The Na–N complex (Na_i–N_O) in low quartz (SiO2) (charge 0, atom: Na with 5 O at 2.19 to 2.64 Å, 1 N at 2.32 Å and 3 Si at 2.79 to 2.82 Å, part of the defect) was studied in HSE06 ΔSCF on r2SCAN geometries (remark: such values missed their lab check, which had only other elements), where its ΔE_B(Na 1s) relative to Na_i (q = +1) equals -1.59 eV. Na on Zn's site next to interstitial H in wurtzite ZnO in P63mc (charge 0, atom: Na with 4 O at 2.18 to 2.27 Å, part of the defect) was studied in PBEsol ΔSCF on r2SCAN geometries (remark: such values missed their lab check, which had only other elements), where its Na 1s core-level shift with respect to Na_Zn in the -1 charge state equals 1.08 eV. Within PBEsol ΔSCF on r2SCAN geometries, B on Si's site next to interstitial Na in diamond cubic Si in Fd-3m (charge 0, atom: Na with 1 B at 2.36 Å and 9 Si at 2.48 to 2.77 Å, part of the defect) (remark: such values missed their lab check, which had only other elements; one k-point can split like atoms by about 0.3 eV) is found to have a ΔE_B(Na 1s) relative to Na_i (q = +1) of -0.57 eV.